formula	system	functional	Nb-Cl separation at the saddle point (bond formed in the reaction) [angstrom]	r‡(Nb-Cl), shorter of two cleaved bonds [angstrom]	Nb–Cl distance at the saddle point, longer of two bonds broken by the reaction [angstrom]	lower-bound estimate of the imaginary harmonic frequency at the transition state [cm-1]
Nb(110) with a terrace Cl coverage of 0.8 nm⁻²	etch step *NbCl + *Cl → NbCl2(g) (the Nb is an adatom, and takes Cl from the terrace), 1.23 nm² cell	r²SCAN+rVV10	3.47	2.53	3.52	94